- cubic TaC (tantalum(IV) carbide) (space group Fm-3m), Sc impurity, Δμi ≤ 0 and vacancy E_f ≥ 0 as the only bounds on the rich limits, no limits from other compounds: PBEsol on r²SCAN geometries (remark: the same calculation in r2SCAN missed its lab check; this route is in doubt) equilibrium activation energy for diffusion by the Ta vacancy mechanism, relative to its most stable site (Ta-rich limit) 9.21 eV, activation energy for Ta-vacancy-mediated diffusion at equilibrium under C-rich conditions, referenced to the most stable site 8.78 eV
- hexagonal TaN (tantalum(III) nitride) (space group P-62m), Hf impurity, Δμi ≤ 0 and vacancy E_f ≥ 0 as the only bounds on the rich limits, no limits from other compounds: optB86b-vdW on r²SCAN geometries (remark: the same calculation in r2SCAN missed its lab check; may not be converged with the cell's size; this route is in doubt) equilibrium activation energy for diffusion by the Ta vacancy mechanism, relative to its most stable site (Ta-rich limit) 6.56 eV, activation energy for Ta-vacancy-mediated diffusion at equilibrium under N-rich conditions, referenced to the most stable site 3.88 eV